Formula & Symmetry & Case & Theory & Remark & Result & experimental value \\
\hline
Si$_2$C (disilicon carbide) & Imm2, #44 & (100) surface plane, film 6.5 angstroms in thickness & PBEsol & doubtful: it includes the strain energy of another functional's geometry & surface energy 1.9 J/m² & - \\
ordered Ge$_{1.5}$Sn$_{1.5}$N$_4$ & Pm, #6 & - & PBEsol+D3 & - & volume 14 Å³ per atom & - \\
ordered MgS$_{0.75}$Te$_{0.25}$ & P3m1, #156 & $\mathrm{I_{Te}}$ defect, 1-in-4 replacement & r²SCAN0 & - & theoretical widest gap near the Fermi level 1.375 eV; theoretical gap between filled and empty levels 1.244 eV; net spin moment of the cell 0.977 μB; largest spin moment on one atom 0.027 μB & - \\
NbWS$_4$ & P$\bar{6}$m2, #187 & neutral $\mathrm{H_{i}}$ defect, 24-atom host supercell, chemical potentials taken from the elemental phases & PET-MAD-S 1.6 (machine-learned potential) & doubtful: it includes the strain energy of another functional's geometry & defect formation energy -0.1 eV & - \\
ordered Mg$_{0.25}$Cd$_{0.5}$Zn$_{0.25}$Se & I$\bar{4}$, #82 & - & PBE & - & energy of formation -0.8 eV per atom & - \\
CuO (cupric oxide) & P6$_3$mc, #186 & $\mathrm{Ga_{Cu}}$ defect, 5.56% Ga substitution & LDA & - & lattice constant a 3.056 Å; lattice constant c 5.284 Å; mean distance from the doped site to its 4 nearest neighbours 1.851 Å; change in volume per atom 0.758 % & - \\
ordered ZrSnS$_{1.5}$Se$_{2.5}$ & P1, #1 & $\mathrm{As_{Se}}$ defect (site 4 of 5), 1-in-10 replacement & PBE+D3(BJ) & - & substitution energy 1.6 eV & - \\
SnSb$_2$Te$_4$ & - & $\mathrm{Tl_{Sn}}$ defect in a sheet, in-plane biaxial strain ε = +1%, substitution fraction 1/4 & MACE-MPA-0+D3(BJ) (machine-learned potential) & - & substitution energy 0.2 eV & - \\
ordered Ge$_{0.5}$Si$_{0.5}$O$_2$ & C222$_1$, #20 & neutral $\mathrm{v_{O}}$ defect (site 1 of 2), 24-atom host supercell, chemical potentials taken from the elemental phases & PBE & - & defect formation energy 3.9 eV & - \\
ordered BiSbSe$_{0.5}$Te$_{2.5}$ & - & neutral $\mathrm{Te_{Bi}}$ defect in a sheet, 20 atoms per supercell & r²SCAN+rVV10 & doubtful & work function 4.7 eV & - \\
HfGeO4 & Cmmm & (100) surface, 9.8 Å film & PBE & - & theoretical smallest direct gap 0.608 eV & - \\
Sb4SeS3I4 & Pm & - & RPBE & doubtful: it includes the strain energy of another functional's geometry & energy of mixing from SbSI and SbSeI in the P21/m structure 1.318 meV/atom & - \\
Ru3IrO8 & P2/m & - & MACE-MPA-0 (machine-learned potential) & - & shear modulus (Hill average) 77.40 GPa; Young's modulus (Hill average) 209.5 GPa; Poisson's ratio (Hill average) 0.353; longitudinal speed of sound in a polycrystal 6.586 km/s; transverse speed of sound in a polycrystal 3.139 km/s; elastic Debye temperature 472.9 K & - \\
HfZrNbN3 & Imm2 & neutral Zr vacancy, 30-atom cell, from the pure elements & MACE-MPA-0 (machine-learned potential) & - & defect formation energy 2.4 eV & - \\
TiSe (titanium monoselenide) & Pnma, #62 & - & LDA & doubtful: it includes the strain energy of another functional's geometry & energy of formation -1.3 eV per atom & TiSe (phase not stated): formation enthalpy = -222 kJ/mol (298.15 K, provisional value, uncertainty 42 kJ/mol, phase homogeneity range uncertain, calorimetry) \\
ordered SnS$_{1.25}$Te$_{0.75}$ & R3m, #160 & - & MACE-MPA-0 (machine-learned potential) & - & bulk modulus 28 GPa & - \\